Simulation summary

GGA-PBE run on IrCoCu₂Al₄ (space group Cmm2), neutral Co-site vacancy (VCo), 32-atom host supercell finished: mean outward shift of the defect site's first shell of neighbours = 0.017 Å, largest shift of a host atom = 0.095 Å
GGA-PBE run on zinc blende GaN, neutral N-site vacancy (VN), 32-atom host supercell finished: mean outward shift of the defect site's first shell of neighbours = -0.037 Å, largest shift of a host atom = 0.037 Å
GGA-PBEsol run on ScV2N2Br (space group P-6m2), neutral Br vacancy, 24-atom cell finished: mean outward shift of the defect site's first shell of neighbours = 0.001 Å, largest shift of a host atom = 1.704 Å
r2SCAN meta-GGA run on AgInTe2 (space group I-42d), neutral Te-on-In antisite, 32-atom cell finished: mean outward shift of the defect site's first shell of neighbours = 0.201 Å, largest shift of a host atom = 0.236 Å